Computed values

| crystal | symmetry | theory | result |
|---|---|---|---|
| CuZnSe2 | P3m1 | r2SCAN meta-GGA | closest Cu–Se contact distance 2.38 Å; closest Zn–Se contact distance 2.42 Å |
| RbLi7Si2O8 | C2/m | r2SCAN meta-GGA | closest Si–O contact distance 1.64 Å; closest Li–O contact distance 1.88 Å; closest Rb–O contact distance 2.94 Å |
| Mn2SiF8 | C2/m | r2SCAN+U | closest Si–F contact distance 1.66 Å; closest Mn–F contact distance 2.08 Å |
| Sr2LaRh9 | R-3m | r2SCAN meta-GGA | dNN(Rh–Rh) 2.59 Å; closest La–Rh contact distance 3.09 Å; closest Sr–Rh contact distance 3.13 Å |